DFT (PBEsol) predicts that a (1 0 0)-oriented surface of CsVS2 [C2/c, #15] (thickness t = 10.2 Å) has a calculated band gap E_g of 0.00 eV.
MACE-MPA-0 (machine-learned potential) gives a (0 1 0)-oriented surface of Au4InSn2 [Pbam, #55] (thickness t = 5.2 Å) a surface energy per unit area of 0.50 J/m^2.
As measured, Ti3S (phase not stated) has a band gap of 0 eV (metallic, no gap). HSE06 hybrid DFT predicts that Ti3S [Cmcm, #63] has a calculated band gap E_g of 0.00 eV.
HSE06 hybrid DFT gives the (11-20) surface of PtPdAgB [R3m] (9.2 Å film) a work function Φ of 4.51 eV.
r2SCAN meta-GGA gives Sc6InGaN8 [C2] a hole eff. mass (directional harmonic avg.) of 0.587 m₀ and a ΔH_mix relative to Sc3InN4 (C2/c) and Sc3GaN4 (C2/c) of 7.708 meV atom⁻¹.
DFT-LDA predicts that a Ti_Sc[0] center in ScTi2Al4 [I4/mmm, #139] (28-atom supercell, referenced to the pure elements) (remark: doubtful: it includes the strain energy of another functional's geometry) has a formation enthalpy of 0.89 eV.
DFT (PBEsol) gives Ge substituting for Ga in Sc4RuCu2Ga [R-3m] (1 in 4) a substitution energy of -0.45 eV.
evGW0@r²SCAN predicts that KCl2 [P-1, #2] has a calculated band gap E_g of 5.85 eV.